DFT results

(10-1) Ti5TaN6 surface in C2/m | DFT-r2SCAN | surface energy: 1.5 J/m2